[r²SCAN+rVV10] SrLaAgTe3 (C2/m): formation energy = -1.44 eV/atom